- Zr2AlSn3 (space group Amm2): r2SCAN density of states at the Fermi level with spin-orbit coupling 0.29 per eV per atom